Calculated properties

[r²SCAN] TiGaAl2 (space group P4/mmm): plasma frequency = 6.02 eV, rms Fermi velocity = 6.20 ×10⁵ m/s, resistivity times mean free path = 9.39 ×10⁻¹⁶ Ω m², lowest plasma frequency = 6.01 eV, highest plasma frequency = 6.06 eV, resistivity times mean free path along best axis = 9.19 ×10⁻¹⁶ Ω m²
[r²SCAN] 4H-BaRuO3 (space group P63/mmc): plasma frequency = 1.86 eV, rms Fermi velocity = 2.26 ×10⁵ m/s, resistivity times mean free path = 34.2 ×10⁻¹⁶ Ω m², lowest plasma frequency = 0.95 eV, highest plasma frequency = 2.17 eV, resistivity times mean free path along best axis = 26.0 ×10⁻¹⁶ Ω m²